compound	space group	system	theory	remark	result
Pd2 Si1 Y1	Pnma	(100)-oriented surface, slab thickness = 10.9 Å	r2SCAN	-	average nearest-neighbor distance 2.569 Å; height difference between the highest and lowest nuclei in the film 9.543 Å; separation of the closest pair of atoms 2.420 Å
Ge9 Sn1	I-4m2	silicon-on-tin substitution (Si_{Sn}), substituted fraction x = 1/5	PET-OMat-S (machine-learned potential)	-	substitution energy -0.14 eV
Br1 Cl1 H1 Tl1	Cm	(010)-oriented surface, slab thickness = 15.0 Å	HSE06	-	VBM depth below vacuum 6.61 eV
Hf1 Sn1 Zr1	Pnma	(010)-oriented surface, slab thickness = 9.6 Å	HSE06	doubtful: it includes the strain energy of another functional's geometry	specific surface energy 1.73 J m-2
In1 La1 Mg1 Sr1	F-43m	(110)-oriented surface, slab thickness = 11.2 Å	r2SCAN	-	average nearest-neighbor distance 3.362 Å; height difference between the highest and lowest nuclei in the film 9.062 Å; separation of the closest pair of atoms 3.247 Å
Nb1 Si4 Ti1	F222	(110)-oriented surface, slab thickness = 4.1 Å	PBEsol	-	theoretical bandgap 0.00 eV
Cl1 H2 La1	-	neutral hydrogen vacancy (V_{H}) (6-fold site) in a sheet, calculated in a cell of 72 atoms	HSE06	-	VBM depth below vacuum 5.00 eV
Zr4ZnCdO	P-1	-	HSE06	-	average volume per atom 18.5 Å³ per atom